First-principles data

With HSE06+D3, we obtain for Sn₂TeI₂ (R-3m, No. 166) a net moment of 0.00 μB per atom.
Calculations on CuPSe (Pbcn, No. 60) with the study of doping limits (r2SCAN, against HSE06's band edges) yield a p-type doping limit above the valence-band top of -0.94 eV and a n-type doping limit below the conduction-band bottom of 0.69 eV.
With HSE, we obtain for Be₅Ge₂Si₃N₁₀ (I-4, No. 82) a bulk modulus in HSE06 of 230 GPa, a shear modulus in HSE06 of 174 GPa and a Young's modulus in HSE06 of 417 GPa.
Calculations on Sc₅Si₄ (Pnma, No. 62) with r²SCAN yield a density of 3.28 g/cm³, an energy above competing phases of 21 meV/atom, a cohesive energy of 5.13 eV/atom and a states at Fermi level of 0.75 per eV per atom.
With r²SCAN, we obtain for the (10-10) surface of NaYPt6Au2B2 (P6/mmm) a surface energy of 1.44 J/m².
With r²SCAN, we obtain for Fe₅Ga₃ (Cmmm, No. 65) a volume of 12.7 Å³ per atom.
With r²SCAN, we obtain for La₂HgPdO₆ (P2₁/c, No. 14) a density of 8.13 g/cm³, an energy above competing phases of 30 meV/atom and a cohesive energy of 5.05 eV/atom.
Calculations on CaAl₂P₂ (P6₃/mmc, No. 194) with r2SCAN+rVV10 yield a volume of 21.2 Å³ per atom.